First-principles data

We ran GFN1-xTB (tight binding) on 3C-silicon carbide and found that its energy relative to the P63mc (form 1) phase is -21.28 meV atom⁻¹.

We ran PET-OMat-S (machine-learned potential) on ZnS [P63/mmc] and found that its energy relative to the P63mc (form 1) phase is 343.4 meV atom⁻¹.